Computed values

GdAl2 (space group Fd-3m), (211) surface by r²SCAN -> surface energy σ 1.37 J m-2
Sc3SbS6 (space group R-3) by r2SCAN+rVV10 -> crystallographic density D_x 3.38 g cm⁻³, energy relative to the most stable decomposition products 66 meV/atom, cohesive energy per atom 5.05 eV/atom